Computed values

With r2SCAN meta-GGA, we obtain for W migration by the vacancy mechanism in IrAl (Pm-3m) (on Ir's site, paired with a vacancy of Ir) (remark: not checked against measurements; the ideal crystal is unstable in this method; may not be converged with the cell's size; a structure wasn't relaxed in its final electronic state) an impurity–vacancy binding energy (positive if attractive) of -0.37 eV.
Calculations on vacancy-mediated migration of iron in cubic AuAl2 (#225) (on Al's site, paired with a vacancy of Al) with PBEsol on r2SCAN geometries (remark: not checked against measurements) yield an impurity–vacancy binding energy (positive if attractive) of 0.29 eV.
With RPBE on r2SCAN geometries, we obtain for Ga migration by the vacancy mechanism in V2AlC (P63/mmc) (on Al's site, paired with a vacancy of Al) (remark: not checked against measurements) an impurity–vacancy binding energy (positive if attractive) of 0.07 eV.
With RPBE on r2SCAN geometries, we obtain for vacancy-mediated migration of vanadium in cubic RuAl (#221) (on Al's site, paired with a vacancy of Al) (remark: not checked against measurements; a lower, disordered structure isn't counted; the vacancy wasn't relaxed in its final electronic state; in the lowest pair an atom of Ru has filled the Al vacancy and left its own site empty) an impurity–vacancy binding energy (positive if attractive) of -0.04 eV.